Simulation summary

CoCp2 adsorbed on Co/Si-terminated CoSi(100) precovered with 2.6 N(CH3)2 per nm², supercell area of 1.56 nm²; rev-vdW-DF2; closest C(ads)–Co(surf) contact: 2.19 Å; longest intra-adsorbate Co-C bond length: 2.19 Å; max. C-C bond length (adsorbate): 1.46 Å